An oxygen-site vacancy complexed with hydrogen in an interstitial position in monoclinic ZrO2 (#14) (charge -2, spin 1/2, on the O site with 4 Zr at a mean 2.21 Å, about C1 symmetry, nucleus: Zr with 6 O at 2.08 to 2.27 Å, 3.44 Å from the atom with the most spin) was studied in PBEsol on HSE06 geometries (remark: not checked against measurements), where its e²qQ/h (⁹¹Zr) equals -38.2 MHz.
Within DD-PBE0 on HSE06 geometries, copper replacing hafnium in HfZrO4 (#7) (polar orthorhombic phase, Hf and Zr in alternate (001) planes, charge +1, spin 2, about C1 symmetry, nucleus: Zr with 7 O at 2.04 to 2.30 Å, 3.62 Å from the atom with the most spin) (remark: not checked against measurements; this charge is never the stable one; a lower, rearranged state exists) is found to have an e²qQ/h (⁹¹Zr) of 20.2 MHz.